| Compound | Symmetry | Case | Method | Remark | Dissociative chemisorption energy of H<sub>2</sub>O with fragments on neighbouring sites at the r²SCAN level [eV] |
|---|---|---|---|---|---|
| LiNi<sub>2</sub>Sn<sub>2</sub>(11-20) | P-3m1 | - | r²SCAN | on (11−20), O next to Li and Sn, H to Ni | -0.75 |
| TiV<sub>2</sub>Au<sub>2</sub>C<sub>2</sub>(0001) | R-3m | - | r²SCAN | on (0001), O next to Au, H to Au and V | 1.20 |
| L10 NiPt | P4/mmm | (101) surface | r²SCAN | on (101), O next to Ni and Pt, H to Pt | -0.41 |
| Nb<sub>6</sub>AgBi(001) | P4/nmm | - | r²SCAN | on (001), O next to Bi, H to Nb | 1.73 |
| Nb3Au | Pm-3n | (111) surface | r²SCAN | on (111), next to Nb | -2.36 |
| FeNiB(111) | Fmmm | - | r²SCAN | on (111), O next to Fe and Ni, H to B, Fe and Ni | -0.70 |
| bilayer Ruddlesden–Popper Sr<sub>3</sub>Ir<sub>2</sub>O<sub>7</sub>(100) | C2/c | - | r²SCAN | on (100), O next to Sr, H to O | -1.03 |
| Sc<sub>5</sub>Hf<sub>6</sub>N<sub>12</sub>(0001) | P-3m1 | - | r²SCAN | on (0001), O next to Hf, H to N | -1.46 |